Computed values

At the r2SCAN+rVV10 level, the WSeS/SnS₂ vdW heterojunction shows a binding energy per unit area of 14.9 meV/Å², a d_interlayer of 3.39 Å and an interface dipole of 0.00677 eV.
According to r2SCAN+rVV10, the BN/GeH vdW heterojunction has a binding energy per unit area of 10.0 meV/Å², a d_interlayer of 2.65 Å and an interface dipole of -0.118 eV.
According to r2SCAN+rVV10, the SnSe₂/HfNI vdW heterojunction has a binding energy per unit area of 13.8 meV/Å², a d_interlayer of 3.71 Å and an interface dipole of 0.0620 eV.
According to r2SCAN+rVV10, PtS2 on SnS2 has a binding energy per unit area of 13.4 meV/Å², a d_interlayer of 3.38 Å and an interface dipole of 0.0569 eV.
According to r2SCAN+rVV10, the BiTeI/BiOI vdW heterojunction has a binding energy per unit area of 10.6 meV/Å², a d_interlayer of 3.74 Å and an interface dipole of 0.0228 eV.
According to r2SCAN+rVV10, the HfSSe/PtS₂ vdW heterojunction has a binding energy per unit area of 14.4 meV/Å², a d_interlayer of 3.39 Å and an interface dipole of -0.00707 eV.
According to r2SCAN+rVV10, the MgCl₂/Bi₂Te₃ vdW heterojunction has a binding energy per unit area of 9.74 meV/Å², a d_interlayer of 3.65 Å and an interface dipole of -0.0820 eV.
At the r2SCAN+rVV10 level, the PtSSe/GaSe vdW heterojunction shows a binding energy per unit area of 13.1 meV/Å², a d_interlayer of 3.57 Å and an interface dipole of 0.0707 eV.
At the r2SCAN+rVV10 level, the HfS₃/MgAl₂Se₄ vdW heterojunction shows a binding energy per unit area of 14.1 meV/Å², a d_interlayer of 3.56 Å and an interface dipole of 0.0200 eV.
According to r2SCAN+rVV10, ZrNCl on antimonene has a binding energy per unit area of 10.6 meV/Å², a d_interlayer of 3.65 Å and an interface dipole of -0.113 eV.
At the r2SCAN+rVV10 level, the MoSi₂N₄/MoSTe vdW heterojunction shows a binding energy per unit area of 19.2 meV/Å², a d_interlayer of 3.60 Å and an interface dipole of -0.132 eV.
At the r2SCAN+rVV10 level, the MgI₂/WTeSe vdW heterojunction shows a binding energy per unit area of 12.3 meV/Å², a d_interlayer of 3.79 Å and an interface dipole of -0.0882 eV.
At the r2SCAN+rVV10 level, the CaFI/TiNBr vdW heterojunction shows a binding energy per unit area of 9.76 meV/Å², a d_interlayer of 3.71 Å and an interface dipole of -0.00315 eV.
According to r2SCAN+rVV10, the MoS₂/Mo₀.₇₅W₀.₂₅Se₂ vdW heterojunction has a binding energy per unit area of 17.5 meV/Å², a d_interlayer of 3.48 Å and an interface dipole of 0.0241 eV.
At the r2SCAN+rVV10 level, WSTe on Mo0.75W0.25Se2 shows a binding energy per unit area of 18.3 meV/Å², a d_interlayer of 3.73 Å and an interface dipole of -0.133 eV.
At the r2SCAN+rVV10 level, the Bi₂Te₃/Sb₂Te₃ vdW heterojunction shows a binding energy per unit area of 14.8 meV/Å², a d_interlayer of 3.56 Å and an interface dipole of 0.0242 eV.
At the r2SCAN+rVV10 level, the WS₂/Mo₀.₇₅W₀.₂₅S₂ vdW heterojunction shows a binding energy per unit area of 17.9 meV/Å², a d_interlayer of 3.38 Å and an interface dipole of -0.0286 eV.
According to r2SCAN+rVV10, the WSSe/WSeS vdW heterojunction has a binding energy per unit area of 17.8 meV/Å², a d_interlayer of 3.51 Å and an interface dipole of -0.0506 eV.
According to r2SCAN+rVV10, the HfSeS/GaGeTe vdW heterojunction has a binding energy per unit area of 13.3 meV/Å², a d_interlayer of 3.52 Å and an interface dipole of 0.127 eV.
According to r2SCAN+rVV10, PtSSe on Mo0.5W0.5Se2 has a binding energy per unit area of 16.0 meV/Å², a d_interlayer of 3.54 Å and an interface dipole of 0.0448 eV.
At the r2SCAN+rVV10 level, PbI2 on MoSTe shows a binding energy per unit area of 12.0 meV/Å², a d_interlayer of 3.87 Å and an interface dipole of -0.0176 eV.
According to r2SCAN+rVV10, MoTe2 on Mo0.75W0.25Te2 has a binding energy per unit area of 17.0 meV/Å², a d_interlayer of 3.89 Å and an interface dipole of -0.0263 eV.
According to r2SCAN+rVV10, the BiOCl/SbI₃ vdW heterojunction has a binding energy per unit area of 10.1 meV/Å², a d_interlayer of 3.52 Å and an interface dipole of -0.00476 eV.
At the r2SCAN+rVV10 level, the Mo₀.₅W₀.₅Te₂/MoSeTe vdW heterojunction shows a binding energy per unit area of 17.2 meV/Å², a d_interlayer of 3.92 Å and an interface dipole of 0.0300 eV.
At the r2SCAN+rVV10 level, CdCl2 on PtSSe shows a binding energy per unit area of 11.1 meV/Å², a d_interlayer of 3.46 Å and an interface dipole of -0.0745 eV.
According to r2SCAN+rVV10, the PtTe₂/MoSeTe vdW heterojunction has a binding energy per unit area of 15.5 meV/Å², a d_interlayer of 3.85 Å and an interface dipole of 0.133 eV.
According to r2SCAN+rVV10, the WSeTe/MoTeSe vdW heterojunction has a binding energy per unit area of 17.8 meV/Å², a d_interlayer of 3.69 Å and an interface dipole of -0.147 eV.
At the r2SCAN+rVV10 level, WTeS on MoTe2 shows a binding energy per unit area of 17.7 meV/Å², a d_interlayer of 3.60 Å and an interface dipole of 0.126 eV.
At the r2SCAN+rVV10 level, the PtSe₂/GaSe vdW heterojunction shows a binding energy per unit area of 13.2 meV/Å², a d_interlayer of 3.54 Å and an interface dipole of 0.109 eV.
According to r2SCAN+rVV10, MoTeS on MoSeTe (remark: unreliable, as it has next to no gap) has a binding energy per unit area of 18.2 meV/Å², a d_interlayer of 3.59 Å and an interface dipole of 0.237 eV.
According to r2SCAN+rVV10, PbFI on GaSe has a binding energy per unit area of 10.6 meV/Å², a d_interlayer of 3.70 Å and an interface dipole of -0.105 eV.
At the r2SCAN+rVV10 level, the Mo₀.₅W₀.₅S₂/HfSe₂ vdW heterojunction shows a binding energy per unit area of 15.6 meV/Å², a d_interlayer of 3.43 Å and an interface dipole of -0.00784 eV.